r2SCAN-D4//ωB97X-D3(BJ) gives gaseous SiF(NMe2)3 (name: tris(dimethylamino)fluorosilane) (remark: not checked against measurements) an IE_v of 7.61 eV and an adiabatic ionization potential of 7.07 eV.

rev-vdW-DF2 gives gaseous CuC3H5O2, the monomer of Cu4(C3H5O2)4 (C3H5O2 has SMILES CCC(=O)[O-]) (from the crystal with space group P-1, 2 formula units per primitive cell, an ordered model of a disordered crystal) (remark: the crystal's bond lengths may be wrong, to judge by measurements) an electric dipole moment of 1.25 D.

optB88-vdW//rev-vdW-DF2 gives the elementary step AlH(CH3)* → Al(CH3)* + H* at the Al/Co-terminated (110) surface of CoAl (remark: the same calculation in rev-vdW-DF2 missed its lab check) a transition-state energy relative to the adsorbed reactant of 0.03 eV.

PBE0-D3(BJ)//ωB97X-D3(BJ) gives the protolysis reaction ScCl3(g) + (CH3)3CNH2(g) → Sc((CH3)3CNH)Cl2(g) + HCl(g) (remark: the same calculation in ωB97M-V missed its lab check on transition metals' reaction enthalpies) a ΔH_rxn at 298 K of 84.6 kJ mol⁻¹.

r2SCAN+rVV10 gives zinc-blende Al0.75Sc0.25N doped with 6.25% Mg on the cation sublattice and compensated by 2.08% vacancies on the N sublattice (zero pressure, one Al33Sc12Mg3N47 SQS) a unit-cell volume per cation site of 22.92 Å3.

r2SCAN meta-GGA predicts that F on O's site next to interstitial N in monoclinic HfO2 (P21/c) (charge 0, at a 3-fold site of O, C1 symmetry, local vibrational mode: the only one, mainly a stretch of O-N) has a kinetic energy distribution (KED) fraction for the N atom in the defect of 0.61 and a fraction of the mode's kinetic energy on one O atom 1.50 Å from the defect N atom of 0.34.

r2SCAN meta-GGA predicts that interstitial hydrogen in low-density amorphous InGaZnO4 (4.75 g/cm³) (q = -1, d(H–Ga) = 1.71 Å, d(H–In) = 2.03, 2.40 Å, nearest H···O = 2.49 Å) (remark: a learned potential made the glass; this method's wavenumbers just missed their lab check) has a highest harmonic vibrational frequency of H of 1456 cm-1 and a Bader charge of the hydrogen atom of -0.50 e.

r2SCAN meta-GGA gives GaAs (F-43m) ((111)[11-2] shear at a constant hydrostatic pressure of 4 GPa, other stress components relaxed, stress and strain relative to the hydrostatic state) a length of the most stretched Ga–As bond at 38.5% shear strain of 2.488 Å.

transition-state theory on ωB97M-V//PBE0-D3(BJ) predicts that the gas-phase reaction InMe2(NEt2) → InMe2(NHEt) + C2H4 (remark: not checked against measurements) has a log10 k_uni (s⁻¹) in the high-pressure limit at 200 °C of -15.6, a log10 k_uni (s⁻¹) in the high-pressure limit at 300 °C of -10.5 and a log10 k_uni (s⁻¹) in the high-pressure limit at 400 °C of -6.9.

optB88-vdW on rev-vdW-DF2 geometries gives an ordered monolayer of the amine C18H39N (R-NH2 → RNH2*, R = octadecyl) on Co(0001) (clean surface) (remark: not checked against measurements; a small difference, which magnifies errors) an energy change per molecule added on taking the packing density from 3.81 to 4.76 per nm² (negative if energy is released) of -2.8 eV and an energy change per molecule added on taking the packing density from 4.76 to 5.44 per nm² (negative if energy is released) of -2.5 eV.

harmonic transition-state theory on rev-vdW-DF2 predicts that the bond scission of adsorbed CH3CC that gives CH2CC* and H* on ruthenium (10-15) (remark: this method missed its lab check on barriers) has a log₁₀ of the forward rate constant k_f (s⁻¹) at 200 °C of 9.5, a log₁₀ of the forward rate constant k_f (s⁻¹) at 300 °C of 10.0, a log₁₀ of the forward rate constant k_f (s⁻¹) at 400 °C of 10.3 and a log10 of the site-normalized backward rate constant in s⁻¹ at unit coverages, 300 °C of 7.5.

r2SCAN on r2SCAN+rVV10 geometries predicts that the reaction Si-CH3 + NH3 → Si-NH2 + CH4 of one molecule with one Si-CH3 bond in Si27C18O45H54 supercell representing low-k OSG (SiCOH) with 2 terminal methyls per 3 Si (scissile bond of 1.83 Å chosen to give a low-energy transition structure, attacked Si center bearing 3 O and 1 C, departing C bearing 3 H and 1 Si, angled 110°, 110° and 112° from that bond) (remark: the same calculation in r2SCAN+rVV10 missed its lab check on reaction energies; the glass is a bond-switching model) has a net reaction energy (zero at infinitely separated molecule and glass, byproduct evolved as free gas, exothermic negative) of -0.78 eV.